Within r²SCAN, HfPdSb in P-62m is found to have a ΔH_f of -0.58 eV per atom.

MgPb4SSe4 in I4/m (-0.5% biaxial strain in the (001) plane) was studied in HSE06 (remark: doubtful: the k-points may have missed a band edge, or a crossing of bands), where its calculated minimum vertical band gap equals 1.491 eV.

Within PBEsol, TaNbCo4 in P-3m1 (P-3m1 order with 62% unlike pairs) is found to have a mean atomic volume of 12.2 A^3/atom.

rhombohedral TbOF was studied in PBEsol, where its calculated electronic band gap equals 0.00 eV.

Sr3WO6 in Fm-3m (at 3 GPa) was studied in PBEsol, where its calculated electronic band gap equals 2.79 eV.

Co8Fe4AlSi3 in Pm-3m (+3% biaxial strain in the (001) plane) was studied in TASK, where its net magnetization equals 1.44 μB/atom.

Within rMS-RPBEl, Ti5W4Al in P4/mmm is found to have a calculated electronic band gap of 0.00 eV.

Within r²SCAN, GaSeTe in P1 (remark: doubtful) is found to have a m_e* of 0.36 mₑ.

AlGaN2 in P3m1 (+2.4% uniaxial strain along [11-20], other dimensions held) was studied in HSE06, where its m_e* equals 0.25 mₑ.

Within PBEsol, wurtzite zinc monoxide (remark: doubtful) is found to have a static dielectric constant of 10.7. When ZnO (P63mc) is measured, the static permittivity is 8.5 (wurtzite, 298 K).

CrSn2 in P6222 (-0.75% biaxial strain in the (0001) plane) was studied in PBEsol, where its electronic DOS in a window of about ±0.2 eV centered on the Fermi energy equals 0.735 states/eV per atom, its near-E_F spin polarization equals 18.06 %, its largest local magnetic moment (spin contribution) equals 2.456 Bohr magnetons, its total energy per atom referenced to zero strain equals 1.463 meV atom⁻¹ and its average in-plane stress (tensile positive) equals -1.250 GPa.

fluorite-type tin(IV) oxide was studied in LDA, where its calculated minimum vertical band gap equals 1.728 eV. Measurements on SnO2 (P42/mnm) find a band gap of 3.5 eV (approximate).

Within PBEsol, GaHfZr2N4 in P2/m is found to have a Debye temperature from elastic constants of 549.9 K.

Within PET-OMat-S+D3(BJ) (machine-learned potential), C28H20N2O4 in C2/c (at 1.5 GPa) is found to have a wavenumber of the lowest-lying optical phonon at the Brillouin zone centre (negative if imaginary) of 34.08 1/cm.

Al5As4Sb in I-4 (+1.5% uniaxial strain along [001]) was studied in HSE06, where its ⟨ε_⊥⟩ equals -0.458 %.

AuIn in Pnma (+1.2% uniaxial strain along [100]) was studied in r²SCAN, where its distance from gold to the furthest atom in its first coordination sphere equals 2.957 Å and its ⟨ε_⊥⟩ equals -0.431 %.